Calculated properties

Within DD-r2SCAN, the complex formed by Sc substituting for Al and Y substituting for Al in aluminum nitride (in its lowest form at each charge) (remark: the pair may not be bound; not checked against measurements) is found to have a minimum principal component of the elastic dipole tensor, charge state +1, Fermi level at the valence band maximum (positive for expansion) of 23.8 eV, a middle of the three eigenvalues of the elastic dipole P, charge state q = +1, Fermi level pinned at the VBM, P > 0 for expansion of 26.6 eV and a highest principal component of the elastic dipole tensor, P_max (charge state +1, Fermi level at the valence band maximum, positive for expansion of the host) of 29.0 eV.
The complex formed by Mn substituting for Ga and Zn substituting for Ga in gallium(III) nitride (in its lowest form at each charge) was studied in DD-r2SCAN (remark: not checked against measurements), where its minimum principal component of the elastic dipole tensor for q = 0 (positive = expansive) equals -1.2 eV, its intermediate eigenvalue of the elastic dipole tensor in charge state 0 (positive for lattice expansion) equals 0.1 eV and its largest principal value of the elastic dipole tensor in charge state 0 (positive for lattice expansion) equals 5.8 eV.
As on Ge's site next to N on O's site in rutile GeO2 (space group P42/mnm) (in its lowest form at each charge) was studied in HSE06 (remark: not checked against measurements), where its minimum principal component of the elastic dipole tensor for q = 0 (positive = expansive) equals 0.1 eV, its intermediate eigenvalue of the elastic dipole tensor in charge state 0 (positive for lattice expansion) equals 0.5 eV and its largest principal value of the elastic dipole tensor in charge state 0 (positive for lattice expansion) equals 1.7 eV.
The complex formed by O substituting for As and Si substituting for Ga in gallium(III) arsenide (in its lowest form at each charge) was studied in HSE06, where its minimum principal component of the elastic dipole tensor for q = 0 (positive = expansive) equals -16.3 eV, its intermediate eigenvalue of the elastic dipole tensor in charge state 0 (positive for lattice expansion) equals -13.6 eV and its largest principal value of the elastic dipole tensor in charge state 0 (positive for lattice expansion) equals -0.1 eV.